crystal	symmetry	system	expt.	functional	result
Al3GaO6	R-3	-	-	PBEsol	unit cell dimension a 4.830 Å; unit-cell edge length c 26.29 Å; ρ 4.626 g/cm3; mean distance to the closest neighbouring atom 1.869 Å; shortest center-to-vertex distance in the Al coordination polyhedron 1.852 Å; maximum distance from Al to its first-shell neighbors 1.991 Å
PdAuSn8	C222, orthorhombic	+1.5% (100) biaxial strain	-	r2SCAN	unit cell dimension a 6.412 Å; lattice parameter b 12.02 Å; unit-cell edge length c 6.554 Å; ρ 8.239 g/cm3; mean distance to the closest neighbouring atom 2.828 Å; shortest center-to-vertex distance in the Pd coordination polyhedron 2.803 Å
NbReB	Fmmm, orthorhombic	-1.5% [001] uniaxial strain	-	PBE	unit cell dimension a 4.873 Å; lattice parameter b 7.794 Å; unit-cell edge length c 7.888 Å; ρ 12.86 g/cm3; mean distance to the closest neighbouring atom 2.386 Å; shortest center-to-vertex distance in the Nb coordination polyhedron 2.401 Å
FeCoPtNi	Pmmm, orthorhombic	+1% (001) biaxial strain	-	PBEsol	unit cell dimension a 3.627 Å; lattice parameter b 3.651 Å; unit-cell edge length c 3.658 Å; ρ 12.63 g/cm3; mean distance to the closest neighbouring atom 2.573 Å; shortest center-to-vertex distance in the Fe coordination polyhedron 2.573 Å
SnPt2Se6	P-3m1	-2.4% uniaxial strain along [1-100]	-	PBE+D3(BJ)	unit cell dimension a 3.737 Å; unit-cell edge length c 15.80 Å; ρ 8.409 g/cm3; mean distance to the closest neighbouring atom 2.576 Å; shortest center-to-vertex distance in the Pt coordination polyhedron 2.507 Å; maximum distance from Pt to its first-shell neighbors 2.535 Å
CoNiCu	P3m1	-0.8% uniaxial strain along [11-20]	-	PBE	unit cell dimension a 2.505 Å; unit-cell edge length c 6.219 Å; ρ 8.955 g/cm3; mean distance to the closest neighbouring atom 2.466 Å; shortest center-to-vertex distance in the Co coordination polyhedron 2.457 Å; maximum distance from Co to its first-shell neighbors 2.565 Å
Fe2Pd5Cu3B2	F-43m, cubic	-	-	PBE	unit cell dimension a 10.64 Å
Ba3Mo2O7	I4/mmm, tetragonal	-2% (110) biaxial strain	-	PBEsol	unit cell dimension a 4.014 Å; unit-cell edge length c 20.82 Å; ρ 7.092 g/cm3; mean distance to the closest neighbouring atom 2.158 Å; shortest center-to-vertex distance in the Mo coordination polyhedron 1.961 Å; maximum distance from Mo to its first-shell neighbors 2.012 Å
SnSi5C4Ge2	Cm, monoclinic	-	-	r2SCAN	unit cell dimension a 17.73 Å; lattice parameter b 3.417 Å; unit-cell edge length c 5.983 Å; ρ 4.357 g/cm3; mean distance to the closest neighbouring atom 2.020 Å; lattice angle β of the conventional cell 107.9 degrees
EuLu2ZnO5	I4/mcm, tetragonal	-	-	PBE+U	unit cell dimension a 6.369 Å; unit-cell edge length c 11.31 Å
ZrTi3Si4	Cc, monoclinic	+1.5% (001) biaxial strain	-	PBE	unit cell dimension a 7.483 Å; lattice parameter b 13.55 Å; unit-cell edge length c 6.292 Å; ρ 4.496 g/cm3; mean distance to the closest neighbouring atom 2.516 Å; shortest center-to-vertex distance in the Ti coordination polyhedron 2.595 Å
Pb3S2Se	I4/mmm, tetragonal	+0.8% (001) biaxial strain	-	PBE	unit cell dimension a 4.335 Å; unit-cell edge length c 18.19 Å; ρ 7.426 g/cm3; mean distance to the closest neighbouring atom 2.994 Å; shortest center-to-vertex distance in the Se coordination polyhedron 3.066 Å; maximum distance from Se to its first-shell neighbors 3.095 Å
ZrMoN2	P-6m2	+1% biaxial strain in the (0001) plane	-	PBEsol	unit cell dimension a 3.008 Å; unit-cell edge length c 5.521 Å; ρ 8.257 g/cm3; mean distance to the closest neighbouring atom 2.187 Å; shortest center-to-vertex distance in the Zr coordination polyhedron 2.287 Å; maximum distance from Zr to its first-shell neighbors 2.287 Å
Sn2Pt2S7Se	Cm, monoclinic	-	-	PBE	unit cell dimension a 12.65 Å; lattice parameter b 7.287 Å; unit-cell edge length c 7.443 Å; ρ 5.513 g/cm3; mean distance to the closest neighbouring atom 2.446 Å; lattice angle β of the conventional cell 125.2 degrees
KLaNbRuO6	F-43m, cubic	-3% [111] uniaxial strain	-	PBEsol	unit cell dimension a 7.868 Å; ρ 6.390 g/cm3; mean distance to the closest neighbouring atom 2.114 Å; shortest center-to-vertex distance in the Nb coordination polyhedron 1.955 Å; maximum distance from Nb to its first-shell neighbors 1.968 Å; mean strain normal to the load axis 1.133 %
HfVN2	P4/mmm, tetragonal	antiferromagnetic order between adjacent (001) planes	-	PBEsol	unit cell dimension a 3.065 Å; unit-cell edge length c 4.325 Å; ρ 10.52 g/cm3; mean distance to the closest neighbouring atom 2.163 Å
BaMnO3	P63mc	+1.5% biaxial strain in the (0001) plane	unstrained BaMnO3 (α, BaNiO3 type, P63mc): a = 5.672 Å (X-ray diffraction), density 6.06 g/cm³ (pycnometry)	PBEsol	unit cell dimension a 5.725 Å; unit-cell edge length c 4.862 Å; ρ 5.781 g/cm3; mean distance to the closest neighbouring atom 2.083 Å; shortest center-to-vertex distance in the Ba coordination polyhedron 2.822 Å; maximum distance from Ba to its first-shell neighbors 3.630 Å
Ta5NbN6	R3, rhombohedral	3 GPa	-	PBEsol	unit cell dimension a 5.392 Å; unit-cell edge length c 18.11 Å; ρ 11.82 g/cm3; mean distance to the closest neighbouring atom 1.964 Å; shortest center-to-vertex distance in the N coordination polyhedron 1.961 Å; maximum distance from N to its first-shell neighbors 2.109 Å
YHfFe4	F-43m, cubic	non-spin-polarized	-	PBEsol	unit cell dimension a 6.897 Å; ρ 9.935 g/cm3; mean distance to the closest neighbouring atom 2.567 Å
hexagonal GeSb4Te7	P-3m1	-1.2% biaxial strain in the (0001) plane	unstrained GeSb4Te7 (hexagonal, P-3m1): a = 4.21, c = 23.65 Å; unstrained GeSb4Te7 (trigonal, P-3m1): density 6.503 g/cm³ (calculated from lattice parameters)	rVV10	unit cell dimension a 4.325 Å; unit-cell edge length c 24.25 Å; ρ 6.139 g/cm3; mean distance to the closest neighbouring atom 3.059 Å; shortest center-to-vertex distance in the Ge coordination polyhedron 3.040 Å; maximum distance from Ge to its first-shell neighbors 3.040 Å
SnSi11	C222, orthorhombic	-0.8% (001) biaxial strain	-	r2SCAN	unit cell dimension a 2.695 Å; lattice parameter b 6.802 Å; unit-cell edge length c 21.09 Å; ρ 3.673 g/cm3; mean distance to the closest neighbouring atom 2.485 Å; shortest center-to-vertex distance in the Sn coordination polyhedron 2.695 Å
KSr2AsCl2	P-6m2, hexagonal	-	-	PBEsol	unit cell dimension a 4.321 Å; unit-cell edge length c 11.45 Å; ρ 3.231 g/cm3; mean distance to the closest neighbouring atom 3.101 Å
Sr2Hf2O5Te	I422, tetragonal	2 GPa	-	r2SCAN	unit cell dimension a 5.814 Å; unit-cell edge length c 9.697 Å; ρ 7.495 g/cm3; mean distance to the closest neighbouring atom 2.327 Å; shortest center-to-vertex distance in the Te coordination polyhedron 2.719 Å; maximum distance from Te to its first-shell neighbors 3.195 Å
CdGeN2	P3m1, trigonal	+1% (0001) biaxial strain	-	PBE	unit cell dimension a 3.360 Å; unit-cell edge length c 5.794 Å; ρ 6.245 g/cm3; mean distance to the closest neighbouring atom 1.956 Å; lattice strain perpendicular to the (0001) planes -0.532 %